crystal, symmetry, case, functional, remark, result
CaPd2O6Se, "P-1, no. 2", -, r²SCAN, -, formation energy -1.2 eV/atom
CuBaLiGeSe4, "I-4, no. 82", (100) face, r2SCAN+rVV10, -, surface energy 0.5 J/m2
Na2CrTe2 (sodium chromium telluride), "Pnnm, no. 58", -, r²SCAN, -, largest atomic moment 3.73 μB; magnetisation 0.31 T; lead of parallel spins over the best other order 1.6 meV per magnetic atom
Sr4Ti3VN8 (strontium titanium vanadium nitride), "P4mm, no. 99", "double counting: fixed, bands: pbesol, kelvin: 600", "PBEsol+DMFT at 600 K with a fixed double counting, paramagnetic", -, "paramagnet's gap by DMFT 0.0 eV; mass enhancement by DMFT 3.00; electronic heat capacity coefficient γ by DMFT, per formula unit 23.7 mJ/(mol K²); paramagnet's largest lasting local moment along one axis by DMFT 0.71 μB; largest instantaneous local moment along one axis by DMFT 1.69 μB"
PdSi2P3, "Imm2, no. 44", -, r²SCAN, -, shear modulus 55 GPa; Young's modulus 142 GPa
Ba6Ni3O10 (barium nickel oxide), "Immm, no. 71", -, r²SCAN, the magnetic order is undecided, largest atomic moment 1.14 μB; magnetisation 0.09 T; size of the spin polarisation at Fermi level 81 %; lead of parallel spins over the best other order 1 meV per magnetic atom
LaW4O12 (lanthanum tungsten oxide), "Im-3m, no. 229", -, r²SCAN, -, net magnetic moment 0.0 μB/atom
Ti3Nb2Fe3Ru2Sb5, Imm2, (100) surface, GGA-PBEsol, -, surface energy 1.8 J/m2
Sn3P2 (tin phosphide), "R-3m, no. 166", -, rev-vdW-DF2, -, formation energy -0.1 eV/atom
Heusler AlNi2Sc, -, -, r²SCAN, -, formation energy -0.6 eV/atom
InTiO3 (indium titanium oxide), "P21/c, no. 14", -, r2SCAN+U, -, net magnetic moment 0.0 μB/atom
SrRuO5 (strontium ruthenium oxide), "P-1, no. 2", -, r²SCAN, -, formation energy -1.5 eV/atom